{"compound": "pristine (111) facet of Al", "system": "ordered monolayer of the phosphonic acid C18H39O3P (R-PO(OH)2 → RPO3H* + ½ H2, R = octadecyl), 3.63 molecules per square nanometre, with 1 in the computational cell", "method": "rev-vdW-DF2", "remark": "not checked against measurements", "substrate work function before coating [eV]": 4.27}
{"compound": "pristine (111) facet of Ir", "system": "ordered monolayer of the alcohol C8H18O (R-OH → RO* + ½ H2, R = octyl), 5.24 molecules per square nanometre, with 1 in the computational cell", "method": "rev-vdW-DF2", "remark": "not checked against measurements", "substrate work function before coating [eV]": 5.79}
{"compound": "pristine (0001) facet of Ti", "system": "ordered monolayer of the thiol C10H5F17S (R-SH → RS* + ½ H2, R = 1H,1H,2H,2H-perfluorodecyl), 3.37 molecules per square nanometre, with 1 in the computational cell", "method": "rev-vdW-DF2", "remark": "not checked against measurements; r2SCAN+rVV10's magnetism here may be an artefact", "substrate work function before coating [eV]": 4.58}